Relaxed structures from a DFT study of these cases:
- the sublimation Ag4(C10H17N2)4(s) → Ag4(C10H17N2)4(g) (C10H17N2 has SMILES CC1(C)CC2CC(C)(C)[N-]C2=N1); molecular crystal, an ordered model of a disordered crystal
- the sublimation 1/4 Ag4(C10H17N2)4(s) → AgC10H17N2(g) (C10H17N2 has SMILES CC1(C)CC2CC(C)(C)[N-]C2=N1); molecular crystal, an ordered model of a disordered crystal
- gaseous Ag4(C10H17N2)4 in the saturated vapor over solid Ag4(C10H17N2)4 (C10H17N2 has SMILES CC1(C)CC2CC(C)(C)[N-]C2=N1); molecular crystal, an ordered model of a disordered crystal
- gaseous AgC10H17N2 in the saturated vapor over solid Ag4(C10H17N2)4 (C10H17N2 has SMILES CC1(C)CC2CC(C)(C)[N-]C2=N1); molecular crystal, an ordered model of a disordered crystal
- gaseous Ag4(C10H17N2)4 (C10H17N2 has SMILES CC1(C)CC2CC(C)(C)[N-]C2=N1); an ordered model of a disordered crystal
- gaseous AgC10H17N2, the monomer of Ag4(C10H17N2)4 (C10H17N2 has SMILES CC1(C)CC2CC(C)(C)[N-]C2=N1); an ordered model of a disordered crystal

They can include metastable forms, forms that only their symmetry keeps from distorting, and reference structures, such as a clean host or a free molecule. Many lattices were held, and may come from another functional.

The crystal (Ag4(C10H17N2)4), relaxed in rev-vdW-DF2 with the lattice free:
{"group": "Fddd", "origin": 2, "cell": {"a": 11.205, "b": 22.776, "c": 32.843}, "sites": [["Ag", "16f", 0.125, 0.0586, 0.125], ["Ag", "16g", 0.125, 0.125, 0.0377], ["C", "32h", 0.028, 0.0119, 0.3376], ["C", "32h", 0.0325, 0.2908, 0.9412], ["C", "32h", 0.0349, 0.2873, 0.9878], ["C", "32h", 0.0431, 0.2951, 0.845], ["C", "32h", 0.0551, 0.3237, 0.2123], ["C", "32h", 0.0557, 0.3539, 0.7443], ["C", "32h", 0.0802, 0.0434, 0.8554], ["C", "32h", 0.0926, 0.3129, 0.3173], ["C", "32h", 0.1104, 0.2584, 0.8767], ["C", "32h", 0.1228, 0.3379, 0.9996], ["H", "32h", 0.0021, 0.3557, 0.7161], ["H", "32h", 0.0048, 0.0944, 0.5198], ["H", "32h", 0.0099, 0.2811, 0.2154], ["H", "32h", 0.0113, 0.0795, 0.6097], ["H", "32h", 0.0129, 0.1081, 0.9571], ["H", "32h", 0.016, 0.0174, 0.5762], ["H", "32h", 0.0239, 0.0686, 0.8767], ["H", "32h", 0.0242, 0.0277, 0.8301], ["H", "32h", 0.0322, 0.0748, 0.6813], ["H", "32h", 0.0531, 0.0425, 0.7523], ["H", "32h", 0.062, 0.274, 0.5982], ["H", "32h", 0.068, 0.0506, 0.3228], ["H", "32h", 0.0728, 0.0053, 0.2523], ["H", "32h", 0.1013, 0.073, 0.4072], ["H", "32h", 0.1082, 0.3168, 0.825], ["H", "32h", 0.1128, 0.3219, 0.1852], ["H", "32h", 0.1194, 0.3172, 0.7416], ["N", "32h", 0.0446, 0.3412, 0.2862], ["N", "32h", 0.0484, 0.2961, 0.3527]]}

A free molecule (4 Ag, 40 C, 68 H and 8 N atoms), relaxed in rev-vdW-DF2:
120
pbc="F F F"
H 3.707 3.851 -1.421
H 4.585 3.904 -2.975
H 4.412 2.36 -2.092
H 3.525 1.439 -4.311
H 3.483 3.042 -5.096
H 1.988 2.064 -4.971
H -3.131 -4.115 1.963
H -4.591 -3.902 2.97
H -3.114 -2.955 3.313
H -4.664 -0.917 3.239
H -6.067 -1.857 2.663
H -5.459 -0.473 1.704
H 1.373 -3.681 -3.893
H 2.887 -3.654 -4.84
H 1.964 -2.147 -4.577
H 4.191 -1.181 -3.759
H 5.027 -2.758 -3.806
H 4.939 -1.833 -2.275
H -1.949 3.945 3.351
H -2.881 3.652 4.846
H -3.261 2.742 3.355
H -3.051 0.659 4.831
H -2.443 1.573 6.238
H -1.468 0.241 5.542
H -2.762 2.925 -2.359
H -3.304 4.24 -1.271
H -3.099 2.582 -0.639
H -1.814 4.958 0.661
H -0.108 4.423 0.714
H -1.406 3.279 1.136
H -3.271 -0.159 -3.32
H -2.844 -1.42 -4.517
H -1.56 -0.445 -3.748
H -1.492 -3.442 -3.773
H -1.289 -3.783 -2.029
H -0.349 -2.474 -2.789
H 2.574 -2.932 2.555
H 1.554 -4.298 3.101
H 0.861 -2.657 2.98
H -0.419 -5.032 1.675
H -0.966 -3.359 1.345
H -0.567 -4.446 -0.008
H 3.459 0.165 3.124
H 4.594 1.479 2.686
H 3.799 0.52 1.407
H 3.725 3.517 1.437
H 1.964 3.805 1.323
H 2.722 2.554 0.308
H 2.341 5.189 -3.415
H 1.084 4.169 -4.172
H -5.444 -3.766 0.493
H -5.621 -2.088 -0.098
H 3.469 -4.994 -2.662
H 4.25 -3.99 -1.407
H -0.365 3.571 5.583
H 0.287 1.91 5.677
H -1.069 4.557 -2.975
H -0.796 5.727 -1.65
H -4.616 -1.951 -2.377
H -3.95 -3.55 -2.818
H 1.867 -5.691 0.53
H 3.164 -4.487 0.783
H 2.52 1.881 4.568
H 2.88 3.514 3.938
H 1.41 4.733 -1.175
H -3.191 -3.917 -0.501
H 1.26 -4.644 -1.618
H 0.52 3.828 3.294
Ag 1.957 0.065 -2.047
Ag -1.957 -0.065 2.047
C 0.737 2.796 -1.784
C -2.859 -1.823 -0.214
C 1.837 -2.71 -0.909
C 0.285 1.737 2.906
N 1.728 2.091 -2.304
N -3.064 -1.479 1.047
N 2.289 -1.957 -1.897
N -0.953 1.344 3.155
N -0.382 2.434 -1.19
N -2.116 -1.288 -1.162
N 1.283 -2.404 0.248
N 1.215 1.258 2.104
Ag -1.04 0.477 -0.979
Ag 1.04 -0.477 0.979
C 3.902 3.302 -2.354
C 2.917 2.349 -4.453
C -3.738 -3.377 2.509
C -5.161 -1.32 2.341
C 2.279 -3.095 -4.111
C 4.389 -2.104 -3.188
C -2.443 3.17 3.956
C -2.145 1.075 5.301
C -2.686 3.329 -1.337
C -1.135 4.11 0.467
C -2.533 -0.936 -3.577
C -1.326 -2.982 -2.784
C 1.563 -3.367 2.512
C -0.284 -4.158 1.017
C 3.657 0.973 2.402
C 2.745 3.029 1.3
C 1.726 4.286 -3.281
C -4.901 -2.829 0.292
C 3.335 -4.116 -2.012
C -0.159 2.66 5.001
C -0.615 4.691 -1.976
C -3.799 -2.667 -2.179
C 2.151 -4.639 0.37
C 2.263 2.616 3.785
C 0.858 4.282 -2.021
C -3.728 -2.966 -0.68
C 2.116 -4.182 -1.089
C 0.754 2.866 3.791
C 2.599 2.999 -3.107
C -4.222 -2.255 1.58
C 3.08 -2.809 -2.834
C -1.458 2.065 4.361
C -1.233 3.645 -0.991
C -2.428 -1.967 -2.455
C 1.162 -3.648 1.065
C 2.499 1.969 2.381

A free molecule (1 Ag, 10 C, 17 H and 2 N atoms), relaxed in rev-vdW-DF2:
30
pbc="F F F"
H -1.294 2.992 1.371
H -1.824 2.355 2.958
H -2.975 2.443 1.593
H -2.465 -0.128 3.155
H -3.49 -0.047 1.692
H -2.162 -1.227 1.778
H 0.773 -2.767 -1.103
H 2.406 -2.585 -1.808
H 0.956 -2.452 -2.844
H 1.848 -0.206 -3.642
H 3.226 -0.26 -2.511
H 2.09 1.121 -2.468
H 0.108 0.118 2.781
H 0.56 1.463 1.694
H 2.503 -1.025 0.253
H 2.1 0.68 -0.096
H 0.151 -1.472 0.902
Ag -1.246 0.728 -3.095
N -1.59 0.743 -0.06
C -0.567 0.048 -0.443
N -0.111 -0.25 -1.672
C -1.928 2.24 1.866
C -2.463 -0.204 2.055
C 1.367 -2.219 -1.85
C 2.168 0.033 -2.614
C -0.023 0.527 1.767
C 1.715 -0.355 -0.125
C 0.386 -0.424 0.638
C -1.525 0.835 1.425
C 1.302 -0.706 -1.596

A free molecule (1 Ag, 10 C, 17 H and 2 N atoms), relaxed in rev-vdW-DF2:
30
pbc="F F F"
H -2.065 2.784 -0.052
H -2.49 2.856 1.684
H -3.558 2.002 0.536
H -2.454 0.695 3.076
H -3.412 -0.179 1.846
H -1.825 -0.81 2.345
H 1.448 -2.717 0.068
H 3.029 -2.5 -0.737
H 1.624 -3.114 -1.657
H 2.033 -1.256 -3.353
H 3.352 -0.548 -2.38
H 1.94 0.45 -2.838
H -0.033 1.366 2.407
H 0.098 2.113 0.789
H 2.712 -0.234 0.497
H 1.943 1.037 -0.494
H 0.522 -0.852 1.464
Ag -1.979 -0.501 -2.426
N -1.685 0.126 -0.234
C -0.46 -0.339 -0.377
N 0.065 -0.894 -1.451
C -2.507 2.22 0.784
C -2.392 0.112 2.143
C 1.938 -2.412 -0.869
C 2.26 -0.558 -2.532
C -0.215 1.204 1.333
C 1.807 0.025 -0.074
C 0.5 -0.021 0.736
C -1.734 0.925 1.019
C 1.537 -0.981 -1.256
